{"formula": "α-quartz SiO2", "case": "aluminum–fluorine defect pair (Al(Si)–F(i)), net spin 1 μB at charge +1 and 0 μB at charge 0", "xc": "HISS", "remark": "the same atoms are lower as another defect; such values missed their lab check", "effective phonon energy (charge +1, along the +1/0 configuration coordinate) [meV]": 41, "relaxation energy (charge 0, from the geometry of charge +1) [eV]": 1.73, "Huang Rhys factor (charge 0, from the geometry of charge +1)": 29, "effective phonon energy (charge 0, along the +1/0 configuration coordinate) [meV]": 53, "emission width at 0 K (electron capture at charge +1) [eV]": 0.78}
{"formula": "rhombohedral perovskite LaAlO3", "case": "scandium substituting for aluminum, net spin 1 μB at charge +1 and 0 μB at charge 0", "xc": "HISS", "remark": "such values missed their lab check", "effective phonon energy (charge +1, along the +1/0 configuration coordinate) [meV]": 32, "relaxation energy (charge 0, from the geometry of charge +1) [eV]": 1.44, "Huang Rhys factor (charge 0, from the geometry of charge +1)": 35, "effective phonon energy (charge 0, along the +1/0 configuration coordinate) [meV]": 36, "emission width at 0 K (electron capture at charge +1) [eV]": 0.62}